Calculated properties

Formula, System, Functional, Remark, Result
elementary step WBr5(ads) + Si(ads) → WBr4(ads) + SiBr(ads) on tetragonal WSi2(112) with Si termination, -, harmonic transition-state theory on optB88-vdW//rev-vdW-DF2, the same calculation in rev-vdW-DF2 missed its lab check on barriers; the surface itself rearranges; further bonds break past the saddle, "log10 of the reverse rate constant in s⁻¹ at 300 °C, per site at unit coverages 3.7"
C4* (star) → CCC* + C* on Ir(211), star-C4: three bare carbon atoms around a fourth, harmonic transition-state theory on r2SCAN+rVV10//rev-vdW-DF2, the same calculation in rev-vdW-DF2 missed its lab check on barriers, "log10 of the reverse rate constant in s⁻¹ at 300 °C, per site at unit coverages -2.1"
Ta(CH3)Cl2(a) → TaCl2(a) + CH3(a) at the Si-terminated TaSi2(10-12) surface, -, harmonic transition-state theory on RPBE//rev-vdW-DF2, -, "log10 of the reverse rate constant in s⁻¹ at 300 °C, per site at unit coverages 4.2"
the reaction MoO(acac)2(OH)* → MoO2(acac)2* + H* on Mo(110), acac: acetylacetonate, harmonic transition-state theory on RPBE//rev-vdW-DF2, the program warned about an electronic state; a lower minimum than the products' lies just after the saddle, "log10 of the reverse rate constant in s⁻¹ at 300 °C, per site at unit coverages -7.7"
reaction Ti(C6H6)2* → Ti(cyclo[CCHCHCHCHCH])(C6H6)* + H* on Si-terminated C54-TiSi2(111), -, harmonic transition-state theory on RPBE//rev-vdW-DF2, -, "log10 of the reverse rate constant in s⁻¹ at 300 °C, per site at unit coverages 4.8; log10 of the fraction of gas-phase collisions with the surface that lead to reaction at 300 °C -13.1"
the reaction OH* → H* + O* on Al-terminated Al3Ta(110), -, harmonic transition-state theory on RPBE//rev-vdW-DF2, a lower minimum than the products' lies just after the saddle, "log10 of the reverse rate constant in s⁻¹ at 300 °C, per site at unit coverages 5.8"
reaction Co(tmeda)Cl* + Al(CH3)2Cl2* → Co(tmeda)(CH3)Cl* + Al(CH3)Cl2* on Al/Co-terminated CoAl(110), tmeda: tetramethylethylenediamine, harmonic transition-state theory on r2SCAN+rVV10//rev-vdW-DF2, "the same calculation in rev-vdW-DF2 missed its lab check on barriers; the energy of spin polarization is rev-vdW-DF2's; may be too high, as its change with spin is borrowed; the barrier may be far too high, as the path may not begin at the reactant's lowest pose; only an estimate, as no saddle converged; the slab's lower magnetic state isn't used", "log10 of the reverse rate constant in s⁻¹ at 300 °C, per site at unit coverages -5.8"
Al(CH3)2Cl* + TiF4* ⟶ Al(CH3)2ClF* + TiF3* step at the Al-terminated γ-TiAl (110) slab, -, harmonic transition-state theory on r2SCAN+rVV10//rev-vdW-DF2, the same calculation in rev-vdW-DF2 missed its lab check on barriers; the energy of spin polarization is rev-vdW-DF2's; a much lower path may exist; the slab's lower magnetic state isn't used, "log10 of the reverse rate constant in s⁻¹ at 300 °C, per site at unit coverages 2.0"
reaction Ru(acac)2(CO)2* → Ru(acac)(CO)2* + acac* on Ru(10-15), acac: acetylacetonate, harmonic transition-state theory on RPBE//rev-vdW-DF2, DFT didn't follow the whole path, "log10 of the reverse rate constant in s⁻¹ at 300 °C, per site at unit coverages -16.4; log10 of the fraction of gas-phase collisions with the surface that lead to reaction at 300 °C -10.5"
reaction cyclo[CH(SiI3)CHCHCHCH]* → (Cp)* + SiI3* on Sc/Si-terminated ScSi(010) (axes c < a < b), -, harmonic transition-state theory on RPBE//rev-vdW-DF2, "the program warned about an electronic state; it probably has a faster way to split; only an estimate, as no saddle converged; a reactant or product has no intact minimum", "log10 of the reverse rate constant in s⁻¹ at 300 °C, per site at unit coverages -15.3"
reaction AlH3I* + Cu* → AlH2I* + CuH* on Cu(111), -, harmonic transition-state theory on RPBE//rev-vdW-DF2, -, "log10 of the reverse rate constant in s⁻¹ at 300 °C, per site at unit coverages 11.5"
Rh(C2H4)2* → Rh(C2H4)* + C2H4* on Rh(211), -, harmonic transition-state theory on RPBE//rev-vdW-DF2, "the barrier may be too low, as DFT didn't follow the whole path; an earlier saddle may be higher", "log10 of the reverse rate constant in s⁻¹ at 300 °C, per site at unit coverages 2.5"
splitting of adsorbed CN into adsorbed carbon and adsorbed N on Si-terminated NiSi2(111), -, harmonic transition-state theory on rev-vdW-DF2, this method missed its lab check on barriers; the surface itself rearranges; a lower minimum than the products' lies just after the saddle; a much lower path may exist, "log10 of the reverse rate constant in s⁻¹ at 300 °C, per site at unit coverages 5.8"
"F atom transfer from adsorbed SiF2I2 to the Si-terminated NbSi2(10-12) surface, leaving SiFI2*", -, harmonic transition-state theory on RPBE//rev-vdW-DF2, "a lower path, on which other bonds change too, may exist; DFT didn't follow the whole path", "log10 of the reverse rate constant in s⁻¹ at 300 °C, per site at unit coverages 1.8; log10 of the fraction of gas-phase collisions with the surface that lead to reaction at 300 °C -14.0"
H2O* dissociation into OH* and H* on the Si-terminated (112) surface of tetragonal MoSi2 with 12.1 preadsorbed O atoms per nm², simulation cell of 1.24 nm² in the surface plane, harmonic transition-state theory on rev-vdW-DF2, "this method missed its lab check on clean surfaces' barriers; the surface itself rearranges; the layer rearranges into a higher form than its reference, and a lower one may exist; the layer has a lower arrangement that the search missed; may include a further rebuilding of the surface", "log10 of the reverse rate constant in s⁻¹ at 300 °C, per site at unit coverages -0.7"
Ti(NH)I4(ads) → TiI4(ads) + NH(ads) on mixed-terminated (N/Ti) TiN(100), -, harmonic transition-state theory on rev-vdW-DF2, "this method missed its lab check on barriers; an adsorbed state has a lower form, perhaps behind a barrier; the saddle has no imaginary mode on a rigid slab; a lower minimum than the products' lies just after the saddle", "log10 of the reverse rate constant in s⁻¹ at 300 °C, per site at unit coverages 12.6"
SiCl2I2* → SiCl2I* + I* on Ru/Si-terminated RuSi(110) with the CsCl structure, -, harmonic transition-state theory on RPBE//rev-vdW-DF2, it probably has a faster way to split, "log10 of the reverse rate constant in s⁻¹ at 300 °C, per site at unit coverages -2.6; log10 of the fraction of gas-phase collisions with the surface that lead to reaction at 300 °C -7.7"
OSiO* → SiO* + O* on the Al-terminated θ-CuAl2(001) surface, -, harmonic transition-state theory on RPBE//rev-vdW-DF2, -, "log10 of the reverse rate constant in s⁻¹ at 300 °C, per site at unit coverages 5.7"
reaction HCl* + O* → OH* + Cl* on Ni/Si-terminated NiSi(111) precovered with 10.4 O per nm², simulation cell of 1.16 nm² in the surface plane, harmonic transition-state theory on rev-vdW-DF2, "this method missed its lab check on clean surfaces' barriers; the surface itself rearranges; the layer rearranges into a lower form than its reference; an adsorbed state may be short-lived; the layer has a lower arrangement that the search missed; the layer rearranges into a higher form than its reference, and a lower one may exist; the search may have missed a lower arrangement of the layer; may include a further rebuilding of the surface", "log10 of the reverse rate constant in s⁻¹ at 300 °C, per site at unit coverages 7.8"
reaction SiOCH(CH2N(CH3)2)(CH3)* → dmap* + Si* on Ni-terminated δ-Ni2Si(100) (axes b < a < c), dmap: 1-dimethylamino-2-propoxide, harmonic transition-state theory on optB88-vdW//rev-vdW-DF2, the same calculation in rev-vdW-DF2 missed its lab check on barriers; the surface itself rearranges; the saddle has no imaginary mode on a rigid slab, "log10 of the reverse rate constant in s⁻¹ at 300 °C, per site at unit coverages 6.0"
"NH3* + Cl* → NH2* + HCl* on Si-terminated RhSi(011) (MnP-type, b < a < c)", -, harmonic transition-state theory on RPBE//rev-vdW-DF2, -, "log10 of the reverse rate constant in s⁻¹ at 300 °C, per site at unit coverages 12.6"
conversion of adsorbed TiI4 and adsorbed SiH3 into adsorbed TiI3 and adsorbed SiH3I on Si/Ti-terminated Ti5Si3(0001), -, harmonic transition-state theory on RPBE//rev-vdW-DF2, its magnetic state may differ from rev-vdW-DF2's; the program warned about an electronic state; an adsorbate has partly split, "log10 of the reverse rate constant in s⁻¹ at 300 °C, per site at unit coverages -4.7"
"F atom transfer from adsorbed SiF3CH3 to the Si-terminated Mo3Si(110) surface, leaving SiF2CH3*", -, harmonic transition-state theory on RPBE//rev-vdW-DF2, -, "log10 of the reverse rate constant in s⁻¹ at 300 °C, per site at unit coverages 3.3; log10 of the fraction of gas-phase collisions with the surface that lead to reaction at 300 °C -15.0"
formation of Al(N(CH3)3)* and H* from AlH(N(CH3)3)* on the (111) face of platinum, -, harmonic transition-state theory on rev-vdW-DF2, this method missed its lab check on barriers; the saddle is mainly another motion than the bond's breaking, "log10 of the reverse rate constant in s⁻¹ at 300 °C, per site at unit coverages 5.6"